Calculated properties

BiGaSr$_{4}$ [#15] by PET-MAD-S 1.6 (machine-learned potential) (remark: without LO-TO splitting) → highest zone-center phonon 135 cm⁻¹
CuPt$_{2}$SrSi$_{2}$, (10$\bar{1}$0)-oriented film, thickness ≈ 11 Å, indices referred to the ordered cell by HSE → computed band gap 0.0 eV
Ge$_{3}$S$_{2}$I$_{2}$ [#12], 2D sheet, 2-layer-thick film by r²SCAN+rVV10 → electron affinity 4.0 eV
ZnIr$_{2}$V [#123] by rev-vdW-DF2 (remark: doubtful: it includes the strain energy of another functional's geometry) → formation energy -0.4 eV per atom
ordered LaGa$_{0.8}$Al$_{0.2}$ [#123], (101) surface plane, 10.9 Å thick film by r²SCAN → density of states within about 0.2 eV of the Fermi level 0.695 states/eV per atom
Ni$_{3}$Sc$_{2}$Si [#194] by PET-OMat-S (machine-learned potential) → bulk modulus 140 GPa
H$_{2}$ZnSO$_{5}$ [#15], neutral vacancy on the O sublattice (VO) (next to 1 H and 1 S), 36-atom cell, chemical potentials of the pure elements by r²SCAN → formation energy 3.1 eV
FeCuPt3Pd4 [Fmm2] by r²SCAN → density of states within about 0.4 eV of the Fermi level 0.798 states/eV per atom, spin polarisation near the Fermi level -16.81 %, largest spin moment on one atom 3.508 μB, energy of mixing from FePt4Pd4 and FeCu4Pd4 in the I4/mmm structure -19.96 meV/atom
TiSrF$_{6}$ [#225] by HISS → computed smallest direct gap 8.266 eV
NiCo$_{2}$Ru [#160] by PET-OMat-S (machine-learned potential) → shear modulus (Hill average) 106.1 GPa, Young's modulus (Hill average) 271.2 GPa, elastic constant C11 384.1 GPa, elastic constant C12 147.4 GPa, elastic constant C13 99.62 GPa, elastic constant C33 376.1 GPa
Ni$_{2}$Pt$_{2}$Co [#107] by PBEsol+DMFT → largest lasting moment of a d shell in the paramagnet 1.360 μB, largest instantaneous moment of a d shell 1.801 μB
NiRb$_{2}$Cl$_{5}$ [#107] by LDA → hole mass (harmonic mean over directions) 1.972 m_e, largest spin moment on one atom 0.634 μB
ordered In$_{0.4}$Al$_{0.4}$Ga$_{0.2}$As$_{0.8}$Sb$_{0.2}$ [#44] by PET-OMat-S+D3(BJ) (machine-learned potential) → longitudinal speed of sound in a polycrystal 4.527 km/s, transverse speed of sound in a polycrystal 2.508 km/s, elastic Debye temperature 280.2 K
Ga6AlN7 [Cm], neutral N vacancy (site 5 of 7), 28-atom cell by r²SCAN+D3(BJ) → computed widest gap near the Fermi level 2.304 eV, computed gap between filled and empty levels 0.000 eV
ScSiTe3 [P-31m] by HSE06+D3 → lattice constant a 6.995 Å, lattice constant c 7.305 Å, density 4.890 g/cm³, mean distance to the nearest neighbour 2.551 Å, mean spacing of the layers 7.304 Å
Pt$_{2}$CaGeSi [#129], (100) surface plane, 6.4 Å thick film by r²SCAN+SOC → surface energy 1.0 J/m²
Co$_{3}$Nb, (0001)-oriented film, approximately 14 Å thick by HSE → density of states within about 0.2 eV of the Fermi level 0.318 states/eV per atom, spin polarisation near the Fermi level -5.23 %, largest spin moment on one atom 1.819 μB
Al$_{5}$GaP$_{5}$As [#156], Zn at the Al position (ZnAl) (site 4 of 5), substituted fraction x = 1/20 by r²SCAN → lattice constant a 3.891 Å, lattice constant c 19.10 Å, mean distance from the doped site to its 4 nearest neighbours 2.377 Å, change in volume per atom -0.132 %
CoPdNi2 [P4/mmm] by PBEsol+SOC → magnetic moment 0.8 μB per atom
MgZrGa6 [P4/mmm], Hg substituting for Ga (site 2 of 2), 1 in 24 by WC → density of states within about 0.4 eV of the Fermi level 0.376 states/eV per atom
Co3Si [Pm-3m] by r²SCAN → lattice constant a 3.517 Å
Fe$_{4}$TaHf$_{5}$ [#123], (101) surface plane, 9.2 Å thick film by GGA-PBEsol → density of states within about 0.2 eV of the Fermi level 0.808 states/eV per atom
In$_{2}$AuCa [#63] by vdW-DF-cx (remark: doubtful) → density of states within about 0.2 eV of the Fermi level 0.326 states/eV per atom
MnS$_{2}$ [#166], 2D sheet, 2-layer-thick film by rVV10 → density of states within about 0.2 eV of the Fermi level 0.274 states/eV per atom, spin polarisation near the Fermi level -28.09 %, largest spin moment on one atom 2.853 μB, magnetocrystalline anisotropy (positive for an easy axis) -0.011 meV/atom, magnetocrystalline anisotropy per area of the film (positive for an easy axis) -0.104 mJ/m², orbital moment of the most magnetic element 0.001 μB
GaAuZr$_{6}$ [#200], Al at the Ga position (AlGa), substituted fraction x = 1/4 by GAM → density of states within about 0.4 eV of the Fermi level 1.018 states/eV per atom
AgAu$_{2}$Pd$_{5}$ [#55], Li at the Ag position (LiAg), substituted fraction x = 1/4 by r²SCAN+SOC → density of states within about 0.4 eV of the Fermi level 0.986 states/eV per atom
K3In2Br5 [I4/mmm], (110) surface, 13.0 Å film by HSE → mean distance to the nearest neighbour 3.192 Å, distance between the film's outermost nuclei 10.17 Å, shortest distance between two atoms 3.030 Å
Ge$_{3}$Si$_{2}$C [#156], neutral C-on-Ge antisite (CGe) (next to 3 Ge and 1 Si), 24-atom cell, chemical potentials of the pure elements by HSE (remark: doubtful: it includes the strain energy of another functional's geometry) → formation energy 0.9 eV
Al$_{2}$Ga$_{3}$N$_{2}$P$_{3}$ [#119], (100) surface plane, 5.4 Å thick film by HSE12s (remark: doubtful: the cells may differ in a second way, such as a distortion that only some of them made, so their differences needn't come from the stated change) → computed smallest direct gap 0.663 eV
Ag$_{6}$Pd$_{2}$Mg [#12], (001) surface plane, 12.0 Å thick film by BLYP (remark: doubtful) → work function 4.1 eV
15R-ZnS, Nb at the Zn position (NbZn) (site 4 of 5), 20% Nb doping by PBEsol+DMFT → largest lasting moment of a d shell in the paramagnet 0.868 μB, largest instantaneous moment of a d shell 1.964 μB
B20 AlPt, (001) surface plane, 9.7 Å thick film by r²SCAN+rVV10 → work function 4.6 eV